Calculated properties

1. the aqueous cleavage of the Ge-Ge bond of Ge(GeH3)(OH)F-GeH3 (a cluster model of germanium) by water, 3 further explicit waters, in pure water, an alternative to the lowest path found, direct path with no adduct: ωB97M-V/SMD//B3LYP-D4 (remark: this method missed its lab check; ωB97M-V's barriers for Ge and SiGe are far above those from measured etch rates) Gibbs energy barrier at 25 °C (largest rise from the reactants or any minimum reached first) 144.4 kJ/mol
2. ferroelectric orthorhombic phase of ZrO2 with 12.5% Ce on cation sites, the dopants filling neighbouring cation layers perpendicular to [100] one after another, zero external stress, Zr28Ce4O64 periodic cell, one domain, index 1 for the long axis and 3 for the polar axis, pointing along P relative to fluorite: r2SCAN+rVV10 (remark: not checked against measurements) elastic constant C44 84 GPa, elastic constant C55 82 GPa, elastic constant C66 114 GPa
3. Ta(110) with 0.8 Cl per nm² on its terrace, etch step *TaOCl2 + *Cl → TaOCl3(g) (the Ta is an adatom, and takes Cl from the terrace), 1.23 nm² cell: transition-state theory on r2SCAN+rVV10 (remark: not checked against measurements; a higher saddle may lie on the way; the products lie above the transition state) log10 of the rate constant of crossing the barrier in s⁻¹ (25 °C) 1.2, log10 of the rate constant of crossing the barrier in s⁻¹ (250 °C) 6.2, log10 of the rate constant of crossing the barrier in s⁻¹ (600 °C) 8.8
4. the aqueous cleavage of the Ga-O bond of Ga(OH)2(H2O)-OSn(OH)3 (a cluster model of an oxide of In, Ga, Zn or Sn, such as IGZO or ITO) by HF with H3O⁺, 3 further explicit waters, etchant at 1 mol/L, its parts already together, a path on which the metal first binds the new group: ωB97M-V/C-PCM//B3LYP-D4 (remark: this method missed its lab check; the metal has fewer neighbors than in many solids, so may react far more easily than its film; the metal may hold too few waters; ωB97M-V's barriers on metals are below measured ones; forms with a further bridge, which can be much lower, were left out) Gibbs energy barrier at 25 °C (largest rise from the reactants or any minimum reached first) 57.7 kJ/mol, log10 of the Eyring rate per bond in s⁻¹ (25 °C, 1 mol/L of preassociated etchant) 2.7
5. transition state of the gas-phase oxidative addition MoHCp(CO)2 + CH3OH → MoH2(CH3O)Cp(CO)2, singlet PES: ωB97X-D3(BJ) O-H distance (breaking bond) 1.48 Å, O-H Mayer bond order (breaking bond) 0.23, Mo-O distance (forming bond) 2.16 Å, Mo-O Mayer bond order (forming bond) 0.55, Mo-H distance (forming bond) 1.69 Å, Mo-H Mayer bond order (forming bond) 0.56
6. monoclinic HfO2, substitutional silver on the hafnium site, charge -2, spin 1/2, about C1 symmetry, nucleus: O with 4 Hf at 2.10 to 2.27 Å, 4.47 Å from the atom with the most spin: r2SCAN on HSE06 geometries quadrupole coupling eQVzz/h of ¹⁷O -0.66 MHz, net spin on the atom (in its Voronoi cell) 0.016 electrons
7. gas-phase dissociative electron attachment e⁻ + Mn(OH)(Me-amd) → Mn(Me-amd)⁻ + OH, Me-amd: N,N'-dimethylacetamidinato: B2GP-PLYP-D3(BJ)//ωB97X-D3(BJ) (remark: not checked against measurements) thermochemical threshold energy at 0 K 4.15 eV
8. gaseous Fe(NO)2, name: dinitrosyliron: binary-encounter-Bethe (BEB) theory on Hartree-Fock orbitals with an ωB97M-V threshold (remark: not checked against measurements; its ionization threshold is unsure; spin-contaminated) total electron-impact ionization cross section at 10 eV 0.190 Å², total electron-impact ionization cross section at 12 eV 0.493 Å², total electron-impact ionization cross section at 15 eV 1.11 Å², total electron-impact ionization cross section at 20 eV 2.38 Å², total electron-impact ionization cross section at 30 eV 4.86 Å², total electron-impact ionization cross section at 50 eV 7.37 Å²
9. thermal ALD of ruthenium by successive exposures of Ru(10-11) to Ru(acac)2(CO)2, O2 and H2, doses: 10 Pa for 2 s then 100 Pa for 10 s then 100 Pa for 10 s, with 5 s purges, acac: acetylacetonate: a mean-field microkinetic model on rev-vdW-DF2 (worse than guessing on published processes) (remark: this model missed its lab check; the precursor already loosens a ligand as it lands; the model has no sink for the precursor's carbon, so any that stays limits growth; no sign that the precursor is stable; saturation is unsure, as dense layers rebuild the surface; the precursor may go on decomposing, so the real window may end far lower; the film may be impure) highest temperature of the ALD window (scanned from 50 to 400 °C) 400 °C
10. an O vacancy near the interface of amorphous La2O3 on amorphous HfO2, 5.4 Å into the amorphous HfO2 from interface 1, at a site bonded to 3 Hf: r2SCAN (remark: one site in one model; the carrier is trapped on other atoms nearby; not converged with the cell's size; the same calculation in HSE06 missed its lab check) effective correlation energy U (charge 0) 0.79 eV
11. slab of Si(110) whose top-layer atoms are each capped with one H, etch step (*Si)(*SiH)2SiI + I2(g) → (*SiH)2SiI2 + *SiI (I2 breaking the Si-Si back bond), periodic slab with a lateral area of 1.25 nm²: HSE06-D3(BJ)//r2SCAN+rVV10 (remark: not checked against measurements; a ligand bridges two atoms, which the equation doesn't show; other bonds change too) reaction energy (from the separated reactants to the product) 0.54 eV
12. Sb_3 on clean TiC(100), most favorable adsorption geometry found, cluster unreacted with the surface: RPBE (remark: the same calculation in r2SCAN+rVV10 missed its lab check) binding energy per atom against isolated adatoms (positive if bound) 0.49 eV, energy to detach one atom as an isolated adatom 0.45 eV, binding energy per atom against free atoms (positive if bound) 2.51 eV
13. ordered Ga0.75Al0.25P (space group P-43m, No. 215), substitutional tantalum on the gallium site, ordered alloy: HSE06 (remark: spin-orbit coupling matters here, and is left out; less sure for a partly filled d or f shell; a charge may not be stable) transition level above valence band (0/-1) 2.22 eV, transition level below conduction band (0/-1) 0.07 eV
14. a-In–Ga–Zn–O with cation ratio In:Ga:Zn = 4:1:1, O atom (bonded to 5 In; 3.20 Å from the defect) at an O vacancy (charge +2; the missing O was bonded to 3 In and 2 Zn; nearest metals In at 2.3 Å, Zn at 2.5 Å, In at 2.5 Å, Zn at 2.5 Å and In at 2.6 Å): LAK on r2SCAN geometries (remark: such values missed their lab check; a learned potential made the glass; includes a lasting rearrangement of the glass) quadrupole coupling C_Q of ¹⁷O 2.46 MHz
15. Sc_Al point defect close to the interface of amorphous Al2O3 on amorphous InGaZnO4, 4-coordinated site (all O) in amorphous Al2O3, 0.5 Å away from interface 2: r2SCAN (remark: one site in one model; shallow levels aren't counted) stable charge across the gap of amorphous InGaZnO4 0.00 e
16. loss of one O atom from adsorbed HCOOH to the Mo(321) surface, leaving CHOH* and O*, at a bromine precoverage of 6.3 atoms per nm², simulation cell of 1.11 nm² in the surface plane: RPBE//rev-vdW-DF2 reverse activation barrier from the separately adsorbed products 1.60 eV, energy of the transition state less that on the clean surface, both relative to the gas 0.98 eV
17. HfC (space group Fm-3m, No. 225), vacancy-mediated cadmium diffusion, replacing carbon, with a carbon-site vacancy as its partner: r2SCAN (remark: not checked against measurements) solute-vacancy binding energy (positive if they attract) 0.15 eV
18. clean Cu(111) surface, C atom (bonded to 3 H and Si; one of 3 alike) of intact adsorbed trimethyl(pyrrolidino)silane, coverage = 0.67/nm2: r2SCAN ΔSCF on r2SCAN+rVV10 geometries (remark: not checked against measurements) core-level C 1s binding-energy shift (relative to C bonded to 3 H and Si in gaseous SiMe3(NC4H8), after adding the adsorbate-free surface's work function) -0.77 eV, initial-state part of the C 1s shift (relative to C bonded to 3 H and Si in gaseous SiMe3(NC4H8), after adding the adsorbate-free surface's work function) 1.24 eV, final-state (screening) part of the C 1s shift (relative to C bonded to 3 H and Si in gaseous SiMe3(NC4H8), after adding the adsorbate-free surface's work function) -2.01 eV
19. amorphous Ga-Zn oxide (Ga:Zn = 1:2), O atom (bonded to 2 Ga and 1 Zn; 2.82 Å from the defect) at an O vacancy holding one H (charge -1; as H on metal; the missing O was bonded to 3 Ga; nearest metals Ga at 1.5 Å, Ga at 1.9 Å, Ga at 2.0 Å, Zn at 2.5 Å and Zn at 3.4 Å): r2SCAN (remark: not checked against measurements; a learned potential made the glass; it may ionize in a larger cell; metals trap two of the electrons, and in HSE06 such forms are almost never as stable as charge +1; without the cell's charged background, about 0.2 eV higher per unit of positive charge; with the core hole its sign may differ) initial-state O 1s binding-energy shift (relative to its element's mean in the defect-free film) -0.32 eV, initial-state O 1s binding-energy shift (relative to the same atom without the defect) -0.42 eV
20. alpha-Al2O3, hydrogen-gallium pair (H_i–Ga_Al), net spin moment: 1 μB for charge 0, 0 μB for charge -1: r2SCAN (remark: one charge is never the lowest (negative U); this method missed its lab check) transition level above valence band (0/-1) 3.78 eV, transition level below conduction band (0/-1) 3.37 eV
21. ZrSi2 (space group Cmcm, No. 63), substitutional molybdenum on the zirconium site, chemical potentials bounded by the elemental phases or spontaneous vacancy formation, competing compounds not considered: optB86b-vdW on r2SCAN geometries (remark: not checked against measurements) solution energy (Zr-rich, Mo from bulk Mo) 2.24 eV, solution energy (Si-rich, Mo from bulk Mo) 0.23 eV
22. amorphous Ga-Zn-O with Ga:Zn = 2:1, O atom (bonded to 2 Ga and 1 Zn; 3.36 Å from the defect) (the higher in shift of 2 such) at an O vacancy with two H 3.4 and 5.8 Å away (charge +2; as one H on metal and a hydroxyl; the missing O was bonded to 2 Ga and 1 Zn; the metals nearest to the vacant site are Ga at 1.7 Å, Ga at 2.0 Å, Zn at 2.2 Å, Ga at 3.3 Å and Zn at 3.4 Å): r2SCAN (remark: not checked against measurements; a learned potential made the glass; includes a lasting rearrangement of the glass; without the cell's charged background, about 0.2 eV higher per unit of positive charge; with the core hole its sign may differ) initial-state O 1s binding-energy shift (relative to its element's mean in the defect-free film) 0.25 eV, initial-state O 1s binding-energy shift (relative to the same atom without the defect) 0.26 eV
23. ZnInGaO4 (space group R3m, No. 160), substitutional magnesium on the indium site, ordered model, q = -1, n_def = 1×10²⁰ cm⁻³, without phonon-carrier scattering: HSE06 (partly with r2SCAN force constants) + T-matrix and Boltzmann transport (remark: the same calculation in r2SCAN missed its lab check on dopants that give free carriers; the defect's scattering is probably a little low; the real, disordered material conducts heat much less well) lattice thermal conductivity at 300 K (along c) 16.9 W/(m K)
24. solid La(C12H22NO2)3 (C12H22NO2 has SMILES CCC(C=C([O-])C(C)(C)C)=NCCOC), molecular solid in P-1, primitive cell of 2 formula units, assumed to pack like the corresponding neodymium compound: r2SCAN-D4//rev-vdW-DF2 (remark: the same calculation in rev-vdW-DF2 missed its lab check on differences between like compounds) static sublimation energy (no vibrations) 161.1 kJ/mol, sublimation enthalpy at 298 K (estimated as the static energy minus 2RT) 156.2 kJ/mol, D4 dispersion part of the static sublimation energy 121.4 kJ/mol